DFT results

When KErTe2 [R-3m, no. 166] (at 300 K) is calculated with r2SCAN+rVV10, the force from third-order IFCs as % of that from second-order IFCs at classical thermal displacements is 22, the percentage contribution of four-phonon processes to the scattering of heat-carrying phonons is 12 and the percentage contribution of tunneling to thermal conductivity is 3.
When AgFeO2 [C2/c, no. 15] (at 300 K) is calculated with r2SCAN+U, the force from third-order IFCs as % of that from second-order IFCs at classical thermal displacements is 20, the percentage contribution of four-phonon processes to the scattering of heat-carrying phonons is 12 and the percentage contribution of tunneling to thermal conductivity is 4.
We ran r2SCAN+U on La2CoGeO6 [P21/c, no. 14] (at 600 K) and found that its force from third-order IFCs as % of that from second-order IFCs at classical thermal displacements is 20, its percentage contribution of four-phonon processes to the scattering of heat-carrying phonons is 10 and its percentage contribution of tunneling to thermal conductivity is 28.
When Mg2Al2Se5 [P-3m1, no. 164] (at 600 K) is calculated with r2SCAN+rVV10, the force from third-order IFCs as % of that from second-order IFCs at classical thermal displacements is 28, the percentage contribution of four-phonon processes to the scattering of heat-carrying phonons is 14 and the percentage contribution of tunneling to thermal conductivity is 6.
When Ca2MgAsP [Cmc21] (at 600 K) is calculated with r²SCAN, the force from third-order IFCs as % of that from second-order IFCs at classical thermal displacements is 25, the percentage contribution of four-phonon processes to the scattering of heat-carrying phonons is 9 and the percentage contribution of tunneling to thermal conductivity is 13.
We ran r²SCAN on AgGaAl4S8 [P-42m, no. 111] (at 600 K) and found that its force from third-order IFCs as % of that from second-order IFCs at classical thermal displacements is 25, its percentage contribution of four-phonon processes to the scattering of heat-carrying phonons is 26 and its percentage contribution of tunneling to thermal conductivity is 17.
We ran r²SCAN on NbS [P-6m2] (at 300 K) and found that its force from third-order IFCs as % of that from second-order IFCs at classical thermal displacements is 14, its percentage contribution of four-phonon processes to the scattering of heat-carrying phonons is 5 and its percentage contribution of tunneling to thermal conductivity is 0.00.
We ran r²SCAN on SrSc2O4 [Pnma, no. 62] (at 300 K) and found that its force from third-order IFCs as % of that from second-order IFCs at classical thermal displacements is 13, its percentage contribution of four-phonon processes to the scattering of heat-carrying phonons is 4 and its percentage contribution of tunneling to thermal conductivity is 7.
We ran r²SCAN on Li2Si2O5 [Pbcn, no. 60] (at 300 K) and found that its force from third-order IFCs as % of that from second-order IFCs at classical thermal displacements is 14, its percentage contribution of four-phonon processes to the scattering of heat-carrying phonons is 13 and its percentage contribution of tunneling to thermal conductivity is 8.
We ran r2SCAN+rVV10 on CaIn2SnTe4 [P2/m, no. 10] (at 300 K) and found that its force from third-order IFCs as % of that from second-order IFCs at classical thermal displacements is 28, its percentage contribution of four-phonon processes to the scattering of heat-carrying phonons is 21 and its percentage contribution of tunneling to thermal conductivity is 20.
When Ca2ZrTiGe2O10 [P-1, no. 2] (at 300 K) is calculated with r²SCAN, the force from third-order IFCs as % of that from second-order IFCs at classical thermal displacements is 15, the percentage contribution of four-phonon processes to the scattering of heat-carrying phonons is 14 and the percentage contribution of tunneling to thermal conductivity is 19.
When K3ZrIr2O9 [P63/mmc, no. 194] (at 600 K) is calculated with r²SCAN, the force from third-order IFCs as % of that from second-order IFCs at classical thermal displacements is 24, the percentage contribution of four-phonon processes to the scattering of heat-carrying phonons is 13 and the percentage contribution of tunneling to thermal conductivity is 21.